optB88-vdW//r2SCAN+rVV10 gives an inhibitor layer of 1-hexyne (bound by BuCCH → C6H9* + ½ H2) on Cu (111), bare (slab cell with a surface area of 1.48 nm²) (remark: r2SCAN+rVV10 missed its lab check on layers' densities and losses) a reaction energy per added molecule (from 4 to 4.7 per nm²) of -0.67 eV, a reaction energy per added molecule (from 4.7 to 5.4 per nm²) of -1.09 eV, a reaction energy per added molecule (from 5.4 to 6.1 per nm²) of -1.49 eV and a reaction energy per added molecule (from 6.1 to 6.7 per nm²) of 1.03 eV.
optB88-vdW//r2SCAN+rVV10 gives an inhibitor layer of imidazole (bound by imidazole + OH* → C3H3N2* + H2O) on a-HfO2 (6.7 OH/nm²) (slab cell with a surface area of 1.19 nm²) (remark: r2SCAN+rVV10 missed its lab check on layers' densities and losses; one patch of a glass that a learned potential made) a reaction energy per added molecule (from 0 to 0.8 per nm²) of 0.05 eV, a reaction energy per added molecule (from 0.8 to 1.7 per nm²) of 0.45 eV and a reaction energy per added molecule (from 1.7 to 2.5 per nm²) of -0.08 eV.
optB88-vdW//r2SCAN+rVV10 gives an inhibitor layer of acetic acid (bound by AcOH → C2H3O2* + ½ H2) on bare W(110) (1.48 nm² cell) (remark: r2SCAN+rVV10 missed its lab check on layers' densities and losses) a reaction energy per added molecule (from 4.7 to 6.1 per nm²) of -2.48 eV, a reaction energy per added molecule (from 6.1 to 6.7 per nm²) of -2.25 eV, a reaction energy per added molecule (from 6.7 to 7.4 per nm²) of -0.66 eV and a reaction energy per added molecule (from 7.4 to 8.1 per nm²) of 1.25 eV.
optB88-vdW//r2SCAN+rVV10 predicts that an inhibitor layer of ethanol (bound by EtOH + OH* → C2H5O* + H2O) on amorphous Al2O3 with 7.2 OH per nm² (1.11 nm² cell) (remark: r2SCAN+rVV10 missed its lab check on layers' densities and losses; one patch of a glass that a learned potential made; the slab has a lower form) has a reaction energy per added molecule (from 0 to 0.9 per nm²) of -0.29 eV, a reaction energy per added molecule (from 0.9 to 1.8 per nm²) of -0.22 eV, a reaction energy per added molecule (from 1.8 to 2.7 per nm²) of -0.21 eV, a reaction energy per added molecule (from 2.7 to 3.6 per nm²) of -0.22 eV, a reaction energy per added molecule (from 3.6 to 4.5 per nm²) of -0.03 eV and a reaction energy per added molecule (from 4.5 to 5.4 per nm²) of 0.15 eV.
r2SCAN+rVV10 gives an inhibitor layer of pinacolborane (bound by HBpin + H* → BC6H12O2* + H2) on a-SiO2 (4.1 OH/nm²) (slab cell with a surface area of 1.45 nm²) (remark: this method missed its lab check on layers' densities and losses; one patch of a glass that a learned potential made; sensitive to the site; the slab has a lower form; this layer may not form) a reaction energy per added molecule (from 0 to 0.7 per nm²) of -1.79 eV, a reaction energy per added molecule (from 0.7 to 1.4 per nm²) of -1.19 eV, a reaction energy per added molecule (from 1.4 to 2.1 per nm²) of -1.42 eV, a reaction energy per added molecule (from 2.1 to 2.8 per nm²) of -0.97 eV and a reaction energy per added molecule (from 2.8 to 3.4 per nm²) of -0.21 eV.